Calculated properties

clean (110) surface of RuAl, etch step CCl4(g) → CCl3 (on 1 Ru) + Cl (on 1 Ru), where the CCl3 is held only through its Cl, with no bond from its C to the surface (CCl4 breaking its C-Cl bond), 1.00 nm² surface cell / rev-vdW-DF2//r2SCAN+rVV10 (remark: not checked against measurements; a far lower form of the product probably exists; its electronic state is in doubt; r2SCAN+rVV10's magnetism here may be an artefact; the product is barely a minimum) / reaction energy referenced to the separated reactants: -1.01 eV